| Formula | Space group | Case | Theory | Remark | Result |
|---|---|---|---|---|---|
| ordered BSe₀.₅S₀.₅ | R3m | - | r2SCAN+rVV10 | - | ρ 3.68 g/cm³; E_compound − E_competing phases 38 meV atom⁻¹; cohesive energy of the solid 4.92 eV atom⁻¹ |
| Rh₂(TeO₃)₃ | Pnma | - | r²SCAN | - | bulk modulus K 88 GPa |
| CsAlAs₂Se₅ | P1 | - | r²SCAN | - | bulk modulus K 13 GPa |
| Mn₂FeGe | F-43m | - | r²SCAN | - | average volume per atom 13 Å3/atom |
| PbGe₁₂Si₁₁O₄₈ | C2 | (20-1)-oriented surface | r²SCAN | - | surface energy σ 1.0 J m⁻² |
| ordered InAs₀.₅P₀.₅ | Pna2₁ | - | r²SCAN | - | ρ 5.15 g/cm³; E_compound − E_competing phases 8 meV atom⁻¹; cohesive energy of the solid 3.14 eV atom⁻¹ |
| BaTh₂N₃F | Pnma | - | r2SCAN+rVV10 | - | magnetization M 0.0 μ_B/atom |
| Sn3Nb7O20 | C2/c | - | r²SCAN | the magnetic order is undecided | magnetization M 0.0 μ_B/atom |
| ordered FeGa₀.₂₅Al₀.₇₅ | Pmmm | - | r²SCAN | - | magnetization M 0.0 μ_B/atom |
| NbVB₂ | Cmcm | - | r²SCAN | - | magnetization M 0.0 μ_B/atom |
| Ru2Nb3O10 | P42/mnm | - | SCAN | - | average volume per atom 11 Å3/atom |
| CoIr14Ga15Al | R3m | - | r²SCAN | - | average volume per atom 14 Å3/atom |
| Ni3Pd2Ga10 | R-3m | - | r²SCAN | - | elastic shear modulus 30 GPa; modulus of elasticity 82 GPa |
| TaFeSi₂ | Pbam | (100)-oriented surface | r²SCAN | - | workfunction 4.2 eV |
| ZnBeS₂ | P4₁2₁2 | - | r2SCAN+rVV10 | - | magnetization M 0.0 μ_B/atom |
| MgIn₂N₂ | R-3m | - | r²SCAN | - | ρ 6.43 g/cm³; E_compound − E_competing phases 12 meV atom⁻¹; cohesive energy of the solid 3.57 eV atom⁻¹ |
| ordered CoGe₀.₅Si₁.₅ | R-3m | - | r²SCAN | - | average volume per atom 13 Å3/atom |
| Ti₂InPb | P4/mmm | - | r²SCAN | - | ρ 8.55 g/cm³; E_compound − E_competing phases 88 meV atom⁻¹; cohesive energy of the solid 3.74 eV atom⁻¹; Fermi-level density of states 0.46 per eV per atom |
| Ag₂Al₆AsP₃S₄ | P2/m | - | r²SCAN | - | E_f -0.8 eV atom⁻¹ |
| Li₂SrRuSi | P4/nmm | (001)-oriented surface | learned potential, on a structure that it relaxed and DFT didn't | - | machine-learning force field (MLFF) adsorption energy ΔE_ads of H at a geometry relaxed only with the MLFF -0.66 eV |
| Zr₄O₄Se₃S | R3 | - | r²SCAN | - | magnetization M 0.0 μ_B/atom |
| HgVO3 | P-1 | - | r2SCAN+rVV10 | - | average volume per atom 14 Å3/atom |
| Pd₂AuAl | P4/nmm | (001)-oriented surface | r²SCAN | - | workfunction 4.9 eV |
| Ni7Pt | R-3m | - | r²SCAN | - | E_f 0.1 eV atom⁻¹ |